* spinel In2ZnO4 in Fd-3m: r²SCAN static dielectric constant ε_0 10.5
* Ag2SeI4 in I4/m: PBEsol static dielectric constant ε_0 12.8
* CdZn2Se3 in Imm2, at 4 GPa: r²SCAN static dielectric constant ε_0 9.1
* La4N2S3 in C2/c, [010] axis strained uniaxially by +3%: r²SCAN static dielectric constant ε_0 21.1
* ZnMgSSe in P-4m2, (001) plane strained biaxially by +2%: r²SCAN static dielectric constant ε_0 8.0
* MgCd3S4 in I-42m: r²SCAN static dielectric constant ε_0 8.2
* OsSi4P4 in P1, +3% uniaxial strain along [010]: r²SCAN static dielectric constant ε_0 16.3
* ScCsS2O8 in P-3m1: LDA static dielectric constant ε_0 7.1
* ordered CaSe0.25Te0.75 in Cmmm: PBEsol static dielectric constant ε_0 12.9
* HfSi2O6 in Cm: PBEsol static dielectric constant ε_0 14.1
* Li2MgCdAs2 in P-4m2: PBEsol (remark: doubtful) static dielectric constant ε_0 16.3
* TiAg3LiSe2S2 in Cmm2: r²SCAN+D3(BJ)-ATM static dielectric constant ε_0 12.9
* Ga2SiSe in I-42d, -1% biaxial strain in the (100) plane: r²SCAN static dielectric constant ε_0 14.1
* Cu2BaGeS4 in P3_121, (0001) plane strained biaxially by +0.8%: r²SCAN static dielectric constant ε_0 10.5
* rubidium iridium sulfide RbIrS2 in P-3m1: PBEsol static dielectric constant ε_0 11.0
* scandium aluminum nitride ScAl2N3 in Imm2: r²SCAN static dielectric constant ε_0 10.0
* rubidium lithium platinum oxide Rb2Li2PtO4 in C2/m: r²SCAN static dielectric constant ε_0 9.8
* KSbO2 in C2/c: PBEsol static dielectric constant ε_0 10.7
* scandium cadmium bismuth oxide ScCd2BiO6 in R3: r²SCAN+D3(BJ)-ATM static dielectric constant ε_0 18.1
* GaAsSSe3 in P1: r²SCAN static dielectric constant ε_0 9.7
* Ga2ZnSeSTe2 in P1, (100) plane strained biaxially by -2%: PBEsol (remark: doubtful) static dielectric constant ε_0 12.3
* Sr4SbCl5 in Immm: r²SCAN+D3(BJ)-ATM static dielectric constant ε_0 8.3
* barium gallium oxide BaGa2O4 in C2: PBEsol static dielectric constant ε_0 12.1
* indium aluminum gallium sulfide In2AlGaS4 in P1, in the unit cell of In2AlGaSe4: PBEsol static dielectric constant ε_0 22.6
* BaHN in Pnma: PBEsol (remark: doubtful) static dielectric constant ε_0 21.6
* potassium cadmium tin sulfide K2CdSnS4 in I-42m, under an applied pressure of 4.5 GPa: r²SCAN static dielectric constant ε_0 8.0
* BaHOCl in P6_3mc, in the unit cell of BaHOBr: r²SCAN+D3(BJ) static dielectric constant ε_0 7.4
* Li2H4O2BrI in Pmm2, [001] axis strained by +1%, remaining dimensions unchanged: r²SCAN+D3(BJ) static dielectric constant ε_0 12.3
* sodium copper carbide NaCuC2 in P4/mmm: PBEsol (remark: doubtful) static dielectric constant ε_0 6.9
* Mg2La4SrBaO10 in I422: r²SCAN static dielectric constant ε_0 55.7
* NbIrSi in F-43m: PBEsol (remark: doubtful) static dielectric constant ε_0 29.6
* SnGe3RuP4 in P1: PBEsol (remark: doubtful) static dielectric constant ε_0 23.6